HSE06 predicts that orthorhombic Ca5NbN5 (Pbcm) has a computed band gap of 2.5 eV.
linear response in r²SCAN predicts that Zr3GaO (Cmcm) has a r2SCAN electron-phonon coupling strength of 0.46.
r2SCAN predicts that the (010) surface of Ti6VIr5 (Cmmm) has an E_vac − E_F of 4.5 eV.
r2SCAN predicts that hexagonal Zr6CuPb2 (P-62m) has a G of 57 GPa and an elastic modulus (E) of 145 GPa.